Simulation summary

[DD-PBE0 on HSE06 geometries] zinc-blende GaAs (No. 216), As-site O, charge 0, spin 1/2, about C3v symmetry, nucleus: As with 4 Ga at 2.44 to 2.46 Å, 2.46 Å from the atom with the most spin, mean of 3 alike (remark: this charge is never the stable one; the isotropic part lacks core polarization): Fermi contact hyperfine constant of ⁷⁵As = 72.3 MHz, axial component T of the As-75 hyperfine tensor (A∥ = a_iso + 2T) = 14.0 MHz